| crystal | case | theory | volume per cation site at the transition state [Å3] | calculated energy gap (at the transition state) [eV] |
|---|---|---|---|---|
| Hf₀.₅Zr₀.₅O₂ (polar orthorhombic Pca2₁) doped with Mg on 3.12% of the cation sublattice and charge-balanced by vacancies on 1.56% of O sites | (111) film, -1% biaxial strain, Zr₁₆Hf₁₅MgO₆₃ SQS cell, homogeneous polarization switching via the tetragonal phase | r2SCAN+rVV10 | 33.19 | 4.4 |